compound & case & method & remark & result \\
\hline
the reaction MoF5* → MoF4* + F* on Si-terminated tetragonal MoSi2(112) precovered with 3.2 N(CH3)2 per nm² & 1.24 nm² cell & r²SCAN+rVV10//rev-vdW-DF2 & the same calculation in rev-vdW-DF2 missed its lab check on clean surfaces' barriers; an adsorbed state may be short-lived; it may split as it lands; no saddle, as the path falls straight to the products; further bonds break past the saddle & peak energy of the proposed reaction pathway with respect to the adsorbed reactant 0.57 eV \\
reaction Al(CH3CH(CH2)CH3)2I* → Al(CH3CH(CH2)CH3)I* + CH3CH(CH2)CH3* on Al/Cu-terminated η2-CuAl(001) (axes b < c < a) & - & RPBE//rev-vdW-DF2 & no saddle was found on the path & peak energy of the proposed reaction pathway with respect to the adsorbed reactant 0.06 eV; peak energy of the proposed reaction pathway with respect to the gaseous reactant -0.34 eV \\
reaction Al(hfac)(CH3)2* → Al(hfac)(CH3)* + CH3* on Al/Cu-terminated θ-CuAl2(101) & hfac: hexafluoroacetylacetonate & optB88-vdW//rev-vdW-DF2 & the same calculation in rev-vdW-DF2 missed its lab check; the barrier may be far too high, as the top wasn't joined to the reactant; no saddle, as the path falls straight to the products & peak energy of the proposed reaction pathway with respect to the adsorbed reactant 0.96 eV; peak energy of the proposed reaction pathway with respect to the gaseous reactant -1.02 eV \\
the reaction AlH2(CH3)* → AlH2* + CH3* on Al-terminated NiAl(100) & - & rev-vdW-DF2 & this method missed its lab check; no saddle was found on the path & peak energy of the proposed reaction pathway with respect to the adsorbed reactant 0.62 eV; peak energy of the proposed reaction pathway with respect to the gaseous reactant -2.14 eV \\